## first transition state in the aqueous cleavage of the Si-O bond of Si(OH)3-OCH3 (a cluster model of deposited SiO2) by H3PO4, 3 further explicit waters, etchant at 1 mol/L, associative path; at this point: Si-O forms
B3LYP-D4/C-PCM results
Si-O distance (bond to the leaving group): 1.684 Å
magnitude of the imaginary frequency: 123 cm-1
Si-O distance (forming bond): 2.171 Å
angle between the forming bond and the bond to the leaving group: 83 degrees

## baddeleyite-type hafnium dioxide, Y at the Hf position adjacent to a Cu interstitial defect, charge -2
r2SCAN results
remark: such values missed their lab check, which had only other elements
initial-state Hf 4f binding-energy shift from the perfect crystal (one atom 2.6 Å from the defect's centre): -0.40 eV
initial-state Hf 4f binding-energy shift from the perfect crystal (one atom 2.7 Å from the defect's centre): -0.76 eV
initial-state Hf 4f binding-energy shift from the perfect crystal (one atom 2.8 Å from the defect's centre): -0.68 eV
initial-state Hf 4f binding-energy shift from the perfect crystal (one atom 3.9 Å from the defect's centre): -0.81 eV